Calculated properties

r2SCAN+rVV10 gives GeH4 adsorbed on bare monoclinic HfO2(001) (coverage 0.95 per nm², intact) (remark: the surface is metastable, as it has a lower form; at best metastable, as a reacted form is lower in r2SCAN+rVV10) a shortest bond length between an H atom of the adsorbate and an Hf atom of the surface of 2.26 Å and a maximum change in Ge–H bond length upon adsorption of 0.040 Å.